{"formula": "LaPtGeSi (110) surface", "sg": "P21/m, no. 11", "case": "9.0 Å slab", "xc": "vdW-DF3-opt2", "mean density of states in a window of roughly ±0.2 eV centred on EF [states/eV per atom]": 0.562}
{"formula": "NaLa2FeO6", "sg": "R-3", "xc": "PBEsol+U", "largest single-site spin moment (m_max) [μ_B]": 2.821}